Computed values

compound, system, theory, remark, thermochemical threshold at 0 K [eV]
loss of Br⁻ from POBr3 on gas-phase electron attachment to leave neutral POBr2, -, r²SCAN-D4//ωB97X-D3(BJ), not checked against measurements, -0.58
reaction Ir(SiH3)(CO)2(g) + e⁻ → Ir(SiH3)(CO)⁻(g) + CO⁺(g) + e⁻, -, PBE0-D3(BJ)//ωB97X-D3(BJ), "not checked against measurements; includes a large, rough spin-orbit shift", 14.11
loss of I⁻ from GeBr3I on gas-phase electron attachment to leave neutral GeBr3, -, r²SCAN-D4//ωB97X-D3(BJ), not checked against measurements, -0.69
"e + MnBr(CO)4 → Br + Mn(CO)4+ + 2e (dissociative ionization, gas phase)", -, B2GP-PLYP-D3(BJ)//ωB97X-D3(BJ), not checked against measurements; a ground state's spin is unsure, 11.23
gas-phase dissociative ionization e⁻ + Ru(PhEt)(chd) → Ru(PhEt) + chd⁺ + 2 e⁻, "PhEt: ethylbenzene, chd: 1,3-cyclohexadiene", PBE0-D3(BJ)//ωB97X-D3(BJ), not checked against measurements; the double hybrid and the other functionals disagree, 11.39
dipolar dissociation (DD) channel e⁻ + SnCl3 → Cl⁻ + [SnCl2]⁺ + e⁻ (gas phase), -, PBE0-D3(BJ)//ωB97X-D3(BJ), not checked against measurements, 8.24
loss of H⁻ from WHF3 on gas-phase electron attachment to leave neutral WF3, -, PBE0-D3(BJ)//ωB97X-D3(BJ), not checked against measurements; a ground state's spin is unsure, 2.16
loss of H⁻ from SO(OH)2 on gas-phase electron attachment to leave neutral SO2(OH), parent molecule: sulfurous acid, PBE0-D3(BJ)//ωB97X-D3(BJ), not checked against measurements, 2.96